Simulation summary

compound	space group	method	Hill-averaged shear modulus G_H [GPa]	Hill Young's modulus E_H [GPa]	elastic constant C11 [GPa]	elastic constant C12 [GPa]	elastic constant C13 [GPa]	elastic constant C33 [GPa]
BaSrNBr	R3m	PET-OMAD-S (machine-learned potential)	23.08	58.51	71.67	28.52	23.46	83.76